Computed values

crystal & space group & system & functional & remark & result & expt. \\
\hline
RbLi2CrO4 & I-42m & spins ferromagnetic & HSE06 & - & largest on-site spin moment 0.979 μ_B & - \\
rhombohedral IrLa$_6$O$_{12}$ & R$\bar{3}$ & biaxial ε$_∥$ = +3%, (0001) plane & revPBE0 & - & largest on-site spin moment 1.762 μ_B; median energy of optical transitions 9.216 eV & - \\
Co4P6N12S & I-43m & - & HSE06 & not the ground state & largest on-site spin moment 2.662 μ_B & - \\
monoclinic PtCoBr$_6$ & C2/m & ferromagnetic (010) sheets with alternating magnetization & HSE06 & - & largest on-site spin moment 2.667 μ_B & - \\
rhombohedral NiCrF$_6$ & R$\bar{3}$ & biaxial ε$_∥$ = -2%, (0001) plane & r²SCAN & - & largest on-site spin moment 1.823 μ_B; strain-induced change in total energy 1.657 meV atom⁻¹; average in-plane stress (tensile positive) -1.240 GPa & - \\
cubic TbTe & Fm$\bar{3}$m & biaxial ε$_∥$ = +1%, (110) plane & HSE06 & - & largest on-site spin moment 5.991 μ_B & - \\
trigonal V$_2$MnBaK$_2$O$_8$ & P$\bar{3}$m1 & biaxial ε$_∥$ = +2%, (11$\bar{2}$0) plane & AM05+U & - & largest on-site spin moment 4.593 μ_B & - \\
FeMoS4Cl & P4/nmm & - & r2SCAN+rVV10 & - & largest on-site spin moment 3.623 μ_B & - \\
monoclinic MnCa$_2$SbO$_6$ & C2/m & - & r2SCANh & not the ground state & largest on-site spin moment 3.479 μ_B & - \\
monoclinic CrPdSe$_4$ & P2/m & FM & HSE06 & - & largest on-site spin moment 3.053 μ_B & - \\
triclinic WZn$_2$MnO$_6$ & P1 & magnetic configuration: parallel & PBEsol & - & largest on-site spin moment 4.256 μ_B & - \\
tetragonal CrLaCl$_2$F$_4$ & I4/mmm & ferromagnetic (001) sheets with alternating magnetization & r2SCAN-L & - & largest on-site spin moment 2.771 μ_B & - \\
monoclinic FeLa$_2$MgO$_6$ & C2/m & - & r²SCAN & - & largest on-site spin moment 1.774 μ_B & - \\
tetragonal V$_2$CuLaO$_7$Cl & P4/mmm & - & HSE06 & - & largest on-site spin moment 0.757 μ_B & - \\
orthorhombic MnMg$_3$O$_4$ & Pmmm & - & WC & - & largest on-site spin moment 4.224 μ_B & - \\
TiVO3 & R3c & - & PBEsol+U & - & largest on-site spin moment 2.382 μ_B & - \\
rhombohedral ordered VSe$_{1.5}$Te$_{0.5}$ & R3m & - & HISS & - & largest on-site spin moment 1.702 μ_B & - \\
trigonal CrMgRbI$_6$ & P312 & - & M08-HX & - & largest on-site spin moment 3.389 μ_B & - \\
tetragonal CrCs$_4$Se$_4$ & I$\bar{4}$2m & cell parameters taken from Cs$_4$CrTe$_4$ & MGGAC & - & largest on-site spin moment 2.278 μ_B & - \\
cubic Fe & Fm$\bar{3}$m & uniaxial [111] strain of +1.5%, laterally clamped & rMS-RPBEl & doubtful & largest on-site spin moment 2.464 μ_B; strain-induced change in total energy 107.0 meV atom⁻¹; tension-positive uniaxial stress -29.50 GPa & unstrained Fe (fcc, Fm-3m): ordered moment = 0.7 μB (for Fe, metastable fcc phase) \\
rhombohedral FeNaSb$_2$O$_6$ & R3 & - & v2-sregTM & not the ground state & largest on-site spin moment 3.984 μ_B & - \\
monoclinic Cr$_5$CsSe$_8$ & C2/m & at 0.5 gigapascals & r²SCAN & - & largest on-site spin moment 3.190 μ_B & - \\
triclinic C$_{12}$H$_{14}$MnN$_4$O$_{14}$ & P$\bar{1}$ & at 1.5 gigapascals & PBE0-1/3 & - & largest on-site spin moment 4.498 μ_B & - \\
trigonal CrLiCs$_2$H$_6$ & P$\bar{3}$m1 & - & WC & - & largest on-site spin moment 2.665 μ_B; magnetocrystalline anisotropy energy (positive for an easy axis) -0.004 meV atom⁻¹; MAE density (easy axis if positive) -0.040 MJ/m³; orbital magnetic moment of the most magnetic element -0.032 μ_B & - \\